First-principles data

MACE-MPA-0 (machine-learned potential) run on Mn2Fe2Co in R-3m, (10-11) surface, 8.4 Å film finished: surface formation energy = 2.9 J/m2
PBEsol run on HfZrSi2 in P4/mmm, (110) surface, 5.3 Å film finished: surface formation energy = 1.2 J/m2
PBEsol run on HfZrCSi in P4/mmm, (110) surface, 12.5 Å film finished: surface formation energy = 1.1 J/m2
HSE06 run on CdCu2SiSSe3 (010) surface in Cm, 4.0 Å slab finished: surface formation energy = 0.4 J/m2
r²SCAN+SOC run on YTi2Al4 in I4/mmm, (100) surface, 10.3 Å film finished: surface formation energy = 1.8 J/m2
r²SCAN+SOC run on Au2SnBi in Pmmn, (001) surface, 7.8 Å film finished: surface formation energy = 0.4 J/m2
vdW-DF3-opt1 run on ZnFeTa4 (101) surface in P4/mcc, 7.8 Å slab (remark: doubtful: it includes the strain energy of another functional's geometry) finished: surface formation energy = 2.8 J/m2
PBEsol run on NbHf3CN2 (010) surface in Imm2, 4.5 Å slab finished: surface formation energy = 1.7 J/m2
r²SCAN run on Ru4NbHf5 (101) surface in P4/mmm, 12.6 Å slab finished: surface formation energy = 2.8 J/m2
HSE06 run on Li3Cs2I5 (010) surface in C2/m, 4.7 Å slab finished: surface formation energy = 0.1 J/m2
PBEsol run on Au3Pd2La2 (001) surface in C2/m, 13.4 Å slab finished: surface formation energy = 1.3 J/m2
PBEsol run on NiAs-type AlP (11-20) surface, 8.9 Å slab finished: surface formation energy = 1.1 J/m2
HSE06 run on La6RhCo2 in P-31m, (11-20) surface, 7.0 Å film (remark: doubtful: it includes the strain energy of another functional's geometry) finished: surface formation energy = 0.9 J/m2
PET-OMat-S (machine-learned potential) run on ScRuIn in I4mm, (110) surface, 11.8 Å film finished: surface formation energy = 1.2 J/m2
MACE-MPA-0 (machine-learned potential) run on Ga3PdIr2 (101) surface in P4/mmm, 14.0 Å slab finished: surface formation energy = 1.5 J/m2
WC run on GaInPd2Ca (100) surface in P4/nmm, 8.7 Å slab (remark: doubtful: it includes the strain energy of another functional's geometry) finished: surface formation energy = 1.0 J/m2
HSE06 run on GaAlAsSb in Cm, (010) surface, 13.3 Å film (remark: doubtful: it includes the strain energy of another functional's geometry) finished: surface formation energy = 0.4 J/m2
SevenNet-0 (machine-learned potential) run on ZnHg2CdS4 (100) surface in I-42m, 5.7 Å slab finished: surface formation energy = 0.6 J/m2
HSE06 run on FeMnYSi2 (100) surface in I-4m2, 7.7 Å slab (remark: doubtful: it includes the strain energy of another functional's geometry) finished: surface formation energy = 1.8 J/m2
MEAM (force field) run on Al2Ni3Co2 (110) surface in C2/m, 9.8 Å slab finished: surface formation energy = 2.2 J/m2
vdW-DF2 run on LuRbFr2F6 (110) surface in Fm-3m, 10.2 Å slab (remark: doubtful: it includes the strain energy of another functional's geometry) finished: surface formation energy = 0.4 J/m2
WC run on MoNb2 (001) surface in I4/mmm, 14.6 Å slab (remark: doubtful: it includes the strain energy of another functional's geometry) finished: surface formation energy = 2.8 J/m2
EAM (force field) run on Al5Ni2Zr (100) surface in I4/mmm, 8.0 Å slab finished: surface formation energy = 1.1 J/m2
HSE06 run on In2Te (0001) surface in P-3m1, 16.6 Å slab (remark: doubtful: it includes the strain energy of another functional's geometry) finished: surface formation energy = 0.2 J/m2